{"formula": "trigonal LiHgPaCl6", "sg": "#163", "xc": "r²SCAN+rVV10", "highest NQR line (Li) [MHz]": 0.0037, "field gradient Vzz (Hg) [×10²¹ V/m²]": -2.04, "field gradient's asymmetry (Hg)": 0.00}
{"formula": "trigonal SrCoOsO6", "sg": "#149", "xc": "r²SCAN+U", "field gradient's asymmetry (Co)": 0.36}
{"formula": "orthorhombic NiPd6Ga2", "sg": "#69", "xc": "r²SCAN+SOC", "magnetic anisotropy constant [MJ/m³]": 0.052, "magnetic anisotropy energy [meV per magnetic atom]": 0.041}
{"formula": "rock-salt CdS", "case": "Li-on-Cd substitution", "xc": "hybrid DFT (HSE06)", "transition level above valence band (+1/-1) [eV]": 0.34, "transition level below conduction band (+1/-1) [eV]": 0.90}
{"formula": "tetragonal MgIr2Ga", "sg": "#123", "xc": "DFT (r2SCAN)", "field gradient Vzz (Ir) [×10²¹ V/m²]": -3.70, "field gradient's asymmetry (Ir)": 0.32}
{"formula": "Mg2PtIrO8", "sg": "Cmmm", "xc": "DFT (r2SCAN)", "field gradient Vzz (Mg) [×10²¹ V/m²]": 0.26, "field gradient Vzz (Ir) [×10²¹ V/m²]": -19.8, "field gradient's asymmetry (Ir)": 0.10}
{"formula": "hexagonal Y3Mg3AuAl2", "sg": "#189", "case": "Au-197 Mossbauer data", "xc": "DFT (r2SCAN)", "quadrupole splitting (Au) [mm/s]": 0.26, "field gradient Vzz (Au) [×10²¹ V/m²]": 2.42, "field gradient's asymmetry (Au)": 0.00}
{"formula": "monoclinic TaIrSe4", "sg": "#8", "case": "Ir-193 Mossbauer data", "xc": "r²SCAN+rVV10", "quadrupole splitting (Ir) [mm/s]": 1.94, "field gradient Vzz (Ir) [×10²¹ V/m²]": 12.1, "field gradient's asymmetry (Ir)": 0.47}
{"formula": "monoclinic AgAuTe2", "sg": "#12", "case": "Au-197 Mossbauer data", "xc": "r²SCAN+rVV10", "quadrupole splitting (Au) [mm/s]": -2.42, "field gradient Vzz (Au) [×10²¹ V/m²]": -22.8, "field gradient's asymmetry (Au)": 0.11}
{"formula": "Cr2ZnC", "sg": "P63/mmc", "xc": "r²SCAN+SOC", "magnetic anisotropy constant [MJ/m³]": 0.13, "magnetic anisotropy energy [meV per magnetic atom]": 0.018}
{"formula": "AlN(10-10) contacted by Er", "xc": "DFT (r2SCAN)", "interface energy [J/m²]": 0.29}
{"formula": "tetragonal BaHfN2", "sg": "#129", "case": "S-on-N substitution, Wyckoff position 2c at (0.25, 0.25, 0.68), growth conditions giving the defect its lowest formation energy", "xc": "r²SCAN with HSE06 band edges", "remark": "further charges may be stable", "formation energy with Fermi level in mid gap [eV]": 0.82}